Computed values

Compound	Symmetry	Theory	Result
RbTlMo2O8	P-3m1	r²SCAN	V_zz at the Rb nucleus -4.81 ×10²¹ V/m²; (V_xx − V_yy)/V_zz at the Rb site 0.00; magnitude of e²qQ/h at the Rb site 15.5 MHz; highest NQR transition frequency for Rb 7.77 MHz; V_zz at the Tl nucleus -6.41 ×10²¹ V/m²; (V_xx − V_yy)/V_zz at the Tl site 0.00
Ca3Ni4Ge2	C2/m	r²SCAN	V_zz at the Ge nucleus 11.2 ×10²¹ V/m²; (V_xx − V_yy)/V_zz at the Ge site 0.26; magnitude of e²qQ/h at the Ge site 52.9 MHz; highest NQR transition frequency for Ge 8.76 MHz
trigonal BaMg2Sb2	P-3m1, no. 164	r2SCAN+rVV10	V_zz at the Ba nucleus -2.01 ×10²¹ V/m²; (V_xx − V_yy)/V_zz at the Ba site 0.00; magnitude of e²qQ/h at the Ba site 11.5 MHz; highest NQR transition frequency for Ba 5.73 MHz; V_zz at the Mg nucleus -0.011 ×10²¹ V/m²; (V_xx − V_yy)/V_zz at the Mg site 0.00
triclinic Cr(SO4)F	P-1, no. 2	r2SCAN+U	V_zz at the S nucleus -0.85 ×10²¹ V/m²; (V_xx − V_yy)/V_zz at the S site 0.98; magnitude of e²qQ/h at the S site 1.43 MHz; highest NQR transition frequency for S 0.825 MHz; V_zz at the F nucleus 12.6 ×10²¹ V/m²; (V_xx − V_yy)/V_zz at the F site 0.35
tetragonal Tm2CoIn8	P4/mmm, no. 123	r²SCAN	V_zz at the Co nucleus 0.78 ×10²¹ V/m²; (V_xx − V_yy)/V_zz at the Co site 0.14; magnitude of e²qQ/h at the Co site 7.94 MHz; highest NQR transition frequency for Co 1.70 MHz
tetragonal Ru3Si	P4/mmm, no. 123	r²SCAN	V_zz at the Si nucleus -1.76 ×10²¹ V/m²; (V_xx − V_yy)/V_zz at the Si site 0.00
orthorhombic CuAu6Al2	Fmmm, no. 69	r²SCAN	V_zz at the Cu nucleus 0.81 ×10²¹ V/m²; (V_xx − V_yy)/V_zz at the Cu site 0.69; magnitude of e²qQ/h at the Cu site 4.29 MHz; highest NQR transition frequency for Cu 2.31 MHz; V_zz at the Al nucleus 0.42 ×10²¹ V/m²; (V_xx − V_yy)/V_zz at the Al site 0.95
monoclinic AgTa2Te4	Pm, no. 6	r2SCAN+rVV10	V_zz at the Ag nucleus -8.17 ×10²¹ V/m²; (V_xx − V_yy)/V_zz at the Ag site 0.26
tetragonal CeFe4Al8	I4/mmm, no. 139	r²SCAN	V_zz at the Fe nucleus -2.81 ×10²¹ V/m²; (V_xx − V_yy)/V_zz at the Fe site 0.05
orthorhombic AgGa4	Cmcm, no. 63	r²SCAN	V_zz at the Ag nucleus -0.65 ×10²¹ V/m²; (V_xx − V_yy)/V_zz at the Ag site 0.34
monoclinic KTiVF6	C2/c, no. 15	r2SCAN+U	V_zz at the K nucleus -1.19 ×10²¹ V/m²; (V_xx − V_yy)/V_zz at the K site 0.36; magnitude of e²qQ/h at the K site 1.74 MHz; highest NQR transition frequency for K 0.889 MHz; V_zz at the Ti nucleus 8.13 ×10²¹ V/m²; (V_xx − V_yy)/V_zz at the Ti site 0.26
LaYAu2	P4/mmm	r²SCAN	V_zz at the La nucleus -7.86 ×10²¹ V/m²; (V_xx − V_yy)/V_zz at the La site 0.00; magnitude of e²qQ/h at the La site 39.1 MHz; highest NQR transition frequency for La 8.39 MHz; V_zz at the Y nucleus 2.61 ×10²¹ V/m²; (V_xx − V_yy)/V_zz at the Y site 0.00